Calculated properties

Task: estimate the PBEsol result for Sr2TaNbN2O4 [#79].
Answer: hole mass (harmonic mean over directions) 0.501 m_e, shear modulus (Hill average) 96.63 GPa, Young's modulus (Hill average) 236.6 GPa, highest zone-centre vibration of the computed cell 907.5 cm⁻¹, energy of mixing from SrNbNO2 and SrTaNO2 in the I4cm structure 1.631 meV/atom and Poisson's ratio (Hill average) 0.224

Task: estimate the GAM result for Cd2Ga8P8SeS [#6].
Answer: hole mass (harmonic mean over directions) 0.282 m_e

Q: What does PBEsol give for OsGe [#198]?
A: The hole mass (harmonic mean over directions) is 1.012 m_e and the median energy of the optical transitions is 2.211 eV.

Task: estimate the PBEsol result for In4GaP4As [I-4m2].
Answer: hole mass (harmonic mean over directions) 0.093 m_e, shear modulus (Hill average) 33.51 GPa, Young's modulus (Hill average) 86.19 GPa, elastic constant C11 118.7 GPa and elastic constant C12 29.64 GPa

Q: What does PBEsol give for 2H-aluminum nitride?
A: The hole mass (harmonic mean over directions) is 0.679 m_e and the median energy of the optical transitions is 8.598 eV.

Q: What does r2SCAN give for Na2ThAs2 [#164] (remark: doubtful)?
A: The hole mass (harmonic mean over directions) is 0.999 m_e.

Task: estimate the PBEsol result for Ir2SbAsS2 [#4].
Answer: hole mass (harmonic mean over directions) 0.473 m_e and energy of mixing from IrSbS and IrAsS in the P213 structure 30.53 meV/atom

Task: estimate the LAK result for Te2As2Se [#166] (remark: doubtful).
Answer: hole mass (harmonic mean over directions) 0.245 m_e